| compound | symmetry | case | functional | result |
|---|---|---|---|---|
| Si2Se | Pmmn, orthorhombic | - | r²SCAN+rVV10 | modulus of elasticity in shear 32 GPa; E 76 GPa |
| Ba4SnSb | I4mm | (001) surface | DFT-r2SCAN | surface energy γ 0.4 J/m2 |
| Ti2ZnN | Cmcm, orthorhombic | (010) surface plane | DFT-r2SCAN | surface energy γ 1.8 J/m2 |
| LiSc3O4 | Pm-3m, cubic | - | DFT-r2SCAN | minimum plasma energy over polarizations 5.62 eV; intermediate principal plasma energy normalized to the largest 1; α_sol (flat surface) 24 %; light transmittance τv of a layer of thickness 20 nm under daylight illumination 55 % |